First-principles data

Crystal	Space group	Case	Theory	Remark	Result	measured
CsCl-type CoFe	-	-0.8% strain applied along the [001] axis	DFT-HSE06	-	density of states within about 0.2 eV of the Fermi level 0.160 states/eV per atom; spin polarisation near the Fermi level 45.68 %; largest spin moment on one atom 3.285 μB	unstrained CoFe (ordered CsCl type, Pm-3m): ordered moment 3.05 μB (for Fe, approximate)
Ta₃V₂CN₄	P3m1	-	r²SCAN+SOC	-	density of states within about 0.2 eV of the Fermi level 0.338 states/eV per atom	-
Ba₂Zn₂GeSn	P6̄m2	-1.5% strain applied along the [0001] axis	DFT-r2SCAN	-	density of states within about 0.2 eV of the Fermi level 0.201 states/eV per atom; uniaxial stress, positive in tension -0.717 GPa	-
Au₅Zn	P6̄2m	-1% strain applied along the [0001] axis	TM	-	density of states within about 0.2 eV of the Fermi level 0.278 states/eV per atom	-
CaCoZn₃	Pm3̄m	pressure: 15 GPa	DFT-PBEsol	-	density of states within about 0.2 eV of the Fermi level 0.398 states/eV per atom	-
TaSSe	R3m	lattice fixed to that of ReSSe	rev-vdW-DF2	-	density of states within about 0.2 eV of the Fermi level 1.049 states/eV per atom; mean Fermi velocity 2.144 10⁵ m/s	-
TiZnAl	P6₃/mmc	+2% uniaxial deformation along [11̄00], cell otherwise fixed	DFT-r2SCAN	doubtful	density of states within about 0.2 eV of the Fermi level 0.482 states/eV per atom	-
IrTi₇	Fmmm	-	DFT-PBEsol	-	density of states within about 0.2 eV of the Fermi level 1.747 states/eV per atom; energy relative to the Fm-3m structure -39.16 meV/atom	-